First-principles data

[r²SCAN+SOC] (NH4)2Fe(C2O4)Cl3·2H2O in P2_1/m: orbital moment of Fe with magnetisation in the [1 0 0.86] direction = 0.024 Bohr magnetons, orbital moment of Fe with magnetisation in the [−0.88 0 1] direction = 0.023 Bohr magnetons
[r²SCAN+SOC] V4CrFe in C2/m: Fe orbital magnetic moment (spin quantization axis along b) = 0.028 Bohr magnetons, orbital moment of Fe with magnetisation in the [0.01 0 1] direction = 0.029 Bohr magnetons
[r²SCAN+SOC] Ti3Fe4Si4 (titanium iron silicide) in Immm: orbital moment μL of Fe for spins parallel to the c axis = 0.047 Bohr magnetons, orbital magnetic moment of iron with spins along the a axis = 0.047 Bohr magnetons
[r²SCAN+SOC] KMnO8S2 in C2/m: orbital moment of Mn with magnetisation in the [1 −0.04 0.33] direction = -0.025 Bohr magnetons, orbital moment of Mn with magnetisation in the [−0.24 0.14 1] direction = -0.004 Bohr magnetons